Calculated properties

Compound & Symmetry & Case & Functional & Result \\
\hline
SnGeO$_{4}$ & P2$_{1}$/c & (001) facet, 5.1 Å thick film & LDA & IP 7.54 eV \\
chalcopyrite BeSnAs$_{2}$ & I$\bar{4}$2d & (110) facet, 4.0 Å thick film & PET-MAD-S 1.6 (machine-learned potential) & E$_{surf}$ 0.71 J m⁻² \\
MoGeSi & I4mm & - & RPBE & density of states within about 0.4 eV of the Fermi energy 0.188 states/eV per atom \\
ZrWAlC & P$\bar{6}$m2 & neutral vacant carbon site, 32 atoms/cell & PBEsol & density of states within about 0.4 eV of the Fermi energy 0.573 states/eV per atom \\